{"compound": "Σ3 (112)[1-10] symmetric tilt grain boundary in CsCl-type RuAl with interstitial O", "system": "1 solute atom per 0.87 nm²", "method": "DFT (r2SCAN)", "remark": "not checked against measurements; the host has moments that may be an artifact", "Rice-Wang ΔW_sep per solute, most favorable free-surface site on either side of the fracture (< 0 embrittling) [eV]": -1.83, "ΔW_sep (solute at its lowest-energy fracture-surface site) [J/m2]": -0.34, "surface segregation energy from an interstitial site in bulk RuAl, solute at its most stable site on either fracture surface (negative if bound) [eV]": -2.44}
{"compound": "gaseous ZrF4(CO)", "system": "name: carbonyltetrafluorozirconium", "method": "ωB97M-V without VV10//ωB97X-D3(BJ)", "remark": "not checked against measurements", "α_iso (static, electronic) [Å^3]": 7.16}
{"compound": "gaseous HfF4(SMe2)", "system": "name: (dimethyl sulfide)tetrafluorohafnium", "method": "ωB97M-V//ωB97X-D3(BJ)", "remark": "not checked against measurements", "vertical ionization potential [eV]": 10.32, "adiabatic ionization energy (cation is a weakly bound complex of fragments) [eV]": 9.07, "adiabatic electron affinity EA_ad (anion fragments into a weakly bound complex) [eV]": 0.67}
{"compound": "F_O in amorphous In-Ga oxide (In:Ga = 1:5)", "system": "O site with original O–Ga bond lengths of 1.89, 1.93, 2.06 and 2.28 Å, EF at the CBM, referenced to ½F2 and ½O2", "method": "hybrid DFT (HSE06)", "remark": "a learned potential made the glass; not checked against measurements; one site in one model; includes a lasting rearrangement of the glass", "E^f (q = +1) [eV]": -0.96, "E^f (q = -1) [eV]": 0.69}
{"compound": "wurtzite BeO", "space_group": "P63mc", "system": "Zn on Be's site, neutral, 1e20 defects/cm³", "method": "PBEsol (partly with r²SCAN force constants) + T-matrix and Boltzmann transport", "remark": "the same calculation in r2SCAN missed its lab check", "lattice thermal conductivity perpendicular to the c axis at room temperature [W m-1 K-1]": 175, "c-axis lattice thermal conductivity κL at room temperature [W m-1 K-1]": 187}
{"compound": "Co-doped Rh Σ5 (310)[001] symmetric tilt grain boundary (fcc)", "system": "solute at the Rh site with the most free volume, 1 atom per 0.91 nm²", "method": "DFT (r2SCAN)", "remark": "this method missed its lab check", "energy change on moving the solute from a substitutional site in bulk Rh to the segregation site [eV]": 0.06}
{"compound": "Al0.67Sc0.33N (wurtzite), La content 8.33% of cation sites", "system": "(0001) film, -3% epitaxial strain, one Al28Sc16La4N48 SQS supercell, single-domain state", "method": "DFT (LDA)", "remark": "not checked against measurements", "stiffness coefficient C11 [GPa]": 261, "stiffness coefficient C12 [GPa]": 151, "stiffness coefficient C13 [GPa]": 125, "stiffness coefficient C33 [GPa]": 249, "stiffness coefficient C44 [GPa]": 58}
{"compound": "monoclinic ZrO2", "system": "V_O-H_i pair, charge -2, spin 1/2, on the O site with 4 Zr at a mean 2.21 Å, about C1 symmetry, nucleus: O with 4 Zr at 2.13 to 2.29 Å, 2.29 Å from the atom with the most spin", "method": "DD-PBE0 on HSE06 geometries", "isotropic hyperfine interaction with the oxygen-17 nucleus [MHz]": -3.52, "oxygen-17 anisotropic hyperfine constant b, defined by A∥ = a + 2b [MHz]": -2.99, "oxygen-17 quadrupole coupling constant (QCC) [MHz]": -0.54, "spin-up minus spin-down electron count in the atom's Voronoi cell [electrons]": 0.040}
{"compound": "H-terminated Si(001)-(2×1)", "system": "reaction H* + H* → H2(g) (recombinative desorption) with one atom from each of two neighbouring top atoms that aren't dimerised (GeH-H and GeH-H), surface supercell of 2.36 nm²", "method": "transition-state theory on r²SCAN+rVV10", "remark": "this method missed its lab check on barriers; a lower path may exist", "common logarithm of the reaction rate constant over the barrier (s⁻¹) at T = 400 °C": -0.4, "common logarithm of the reaction rate constant over the barrier (s⁻¹) at T = 600 °C": 3.3, "common logarithm of the reaction rate constant over the barrier (s⁻¹) at T = 800 °C": 5.6, "common logarithm of the reaction rate constant over the barrier (s⁻¹) at T = 1000 °C": 7.2}
{"compound": "H2 adsorbed on Al-terminated θ-CuAl2(001) precovered with 2.7 (Cp) per nm²", "system": "1.83 nm² cell", "method": "r²SCAN+rVV10//rev-vdW-DF2", "remark": "the same calculation in rev-vdW-DF2 missed its lab check on clean surfaces", "adsorption energy E_ads (negative = bound) [eV]": -0.06}
{"compound": "monoclinic HfO2", "system": "C_O-V_O pair, S = 1/2 center of charge +1 and roughly C1 symmetry, on one O site coordinated by 4 Hf at 2.20 Å on average and another by 3 Hf at 2.08 Å on average", "method": "r²SCAN on HSE06 geometries", "remark": "this charge is never the stable one", "total spin population on the C atoms [electrons]": 0.68, "total spin population on the Hf atoms [electrons]": 0.10, "total spin population on the O atoms [electrons]": 0.22}
{"compound": "amorphous InGaZnO4", "system": "O atom (bonded to 2 Ga and 1 Zn; 3.58 Å from the defect) at an O vacancy holding one H (charge +1; as H on metal; the missing O was bonded to 1 In and 2 Ga; nearest metals Ga at 1.9 Å, Ga at 2.1 Å, In at 2.3 Å, Zn at 2.8 Å and Zn at 3.1 Å)", "method": "LAK on r²SCAN geometries", "remark": "such values missed their lab check; a learned potential made the glass; includes a lasting rearrangement of the glass", "¹⁷O quadrupolar coupling constant C_Q [MHz]": 4.08}
{"compound": "MoNI* → MoI* + N* on the Mo/N-terminated β-Mo2N(001) surface", "method": "RPBE//rev-vdW-DF2", "remark": "the barrier may be far too high, as the path may not begin at the reactant's lowest pose", "activation barrier relative to the adsorbed reactant [eV]": 1.55}
{"compound": "bare Ru(0001) surface", "system": "C atom (bonded to H, O and 2 C) of intact adsorbed iPrOH, at a coverage of 0.99/nm²", "method": "r²SCAN on r²SCAN+rVV10 geometries", "C Bader charge (ground state) [e]": 0.46, "final-state partial charge on C from Bader analysis, including the charge of the core hole [e]": -0.63, "Bader electrons gained by the adsorbate upon core-hole creation (overestimates the charge transfer)": 0.41}
{"compound": "perovskite-structured BaZrO3", "system": "film orientation: (110), biaxial strain: -2%, space group: Imma, No. 74", "method": "r²SCAN+rVV10", "remark": "not checked against measurements", "ΔE_strain relative to the unstrained structure [meV per formula unit]": 57.2, "in-plane stress (σxx + σyy)/2 (tensile positive) [GPa]": -6.4}
{"compound": "clean, distorted cubic TaN(100) surface", "system": "F atom (bonded to Ta of the surface; one of 4 alike) of reacted SF6 (split into F2S (on Ta) and 4 × F (on Ta)), at a coverage of 0.65/nm²", "method": "r²SCAN on r²SCAN+rVV10 geometries", "remark": "the thin slab distorts; the surface is metastable, as it has a lower form; other products may be lower", "F Bader charge (ground state) [e]": -0.68, "final-state partial charge on F from Bader analysis, including the charge of the core hole [e]": 0.00, "Bader electrons gained by the adsorbate upon core-hole creation (overestimates the charge transfer)": 0.40, "initial-state ΔBE(F 1s) range across like atoms (max − min) [eV]": 0.13}
{"compound": "bulk InF3", "space_group": "R-3c", "system": "etch reaction InF3(s) + 2 Hacac(g) → InF(acac)2(g) + 2 HF(g)", "method": "r²SCAN+rVV10", "overall reaction energy per atom removed [eV]": 2.32}
{"compound": "InAs", "system": "Te_As center, defect charge +1, conc. 1E20 cm-3, temp. 300 K, relaxation-time approx., w/o free-carrier scattering", "method": "HSE06 (partly with r²SCAN force constants) + T-matrix and Boltzmann transport", "remark": "the same calculation in r2SCAN missed its lab check on dopants that give free carriers; the defect's scattering is probably a little low", "phonon frequency f_50 at 50% of the accumulated κph [THz]": 1.0, "Λph at 50% cumulative κph [nm]": 430}
{"compound": "gaseous CHClBrI", "system": "name: bromochloroiodomethane", "method": "CCSD(T)//ωB97X-D3(BJ)", "vertical ionization potential [eV]": 9.76}
{"compound": "alpha-quartz SiO2", "system": "Si_i center, charge +1, spin 1/2, about C1 symmetry, nucleus: Si with 2 O at 1.61 to 1.85 Å and 1 Si at 2.30 Å, part of the defect and with the most spin", "method": "DD-PBE0 on HSE06 geometries", "remark": "the state is in doubt; the isotropic part lacks core polarization", "²⁹Si isotropic hyperfine coupling constant [MHz]": -705, "²⁹Si dipolar hyperfine coupling T (A∥ = a_iso + 2T) [MHz]": -76.4}
{"compound": "GaN (wurtzite), La content 16.7% of cation sites", "system": "(0001) film, +1% biaxial strain, one Ga40La8N48 SQS", "method": "DFT (LDA)", "remark": "not checked against measurements", "static dielectric constant perpendicular to c at fixed strain": 13.32, "static k value along c at fixed strain": 15.06}
{"compound": "[Ga(C2H3O3)(H2O)4]²⁺(aq)", "system": "octahedral, singlet, ligand bound by 1 alcohol OH and 1 carboxyl O, protonated at coordinated alcohol O; ligand, in any protonation state: glycolate", "method": "B3LYP-D4/C-PCM with no outer waters", "O-H bond distance (most positive H) [angstrom]": 0.975, "zero-point vibrational energy (ZPVE) [kJ/mol]": 415.5, "coordination number of gallium": 6}
{"compound": "CH_ads on molybdenum (110)", "method": "RPBE//rev-vdW-DF2", "remark": "the same calculation in rev-vdW-DF2 missed its lab check", "ΔE_form (ref. CH4(g) and H2(g)) [eV]": 0.54}
{"compound": "aqueous [RuF2(OH)2(H2O)2] complex", "system": "S = 1 state in an octahedral environment", "method": "B3LYP-D4/C-PCM with 12 explicit outer waters", "mean bond length ⟨Ru–F⟩ [angstrom]": 1.917, "average Ru–OH bond length [angstrom]": 1.941, "Ru–water bond distance (avg.) [angstrom]": 2.092, "number of H-bonds donated to outer-shell waters": 5, "total number of HBs accepted from the outer solvating waters": 4}